Computed values

| Crystal | Symmetry | Theory | Calculated band gap [eV] |
|---|---|---|---|
| CsLiHgS2 | I-4m2 | G0W0 with spin-orbit coupling | 2.7 |
| SrPbGeSe4 | Ama2 | G0W0 with spin-orbit coupling | 2.4 |
| NaGeNbO5 | Cc, monoclinic | GW (G0W0@r2SCAN) | 5.4 |
| Pb2Bi2SiO4(PO4)2 | I212121, orthorhombic | HSE | 3.6 |
| BaSnN2 | P63/mmc, hexagonal | r²SCAN | 1.3 |
| CaPb4(PO4)3(OH) | P63, hexagonal | HSE | 5.2 |
| ordered SrI1.5Br0.5 | Pmc21, orthorhombic | r2SCAN+rVV10 | 4.2 |
| LiBa2AlS4 | P21/m, monoclinic | r2SCAN+rVV10 | 2.6 |
| Be18NbWO22F3 | P1 | HSE | 0.0 |
| Rb2CdTiO4 | I-4, tetragonal | HSE | 4.5 |
| ZnNi(CN)4 (zinc tetracyanonickelate(II)) | I-4m2, tetragonal | HSE | 4.3 |
| Tl3NbO4 | P321, trigonal | r²SCAN | 2.5 |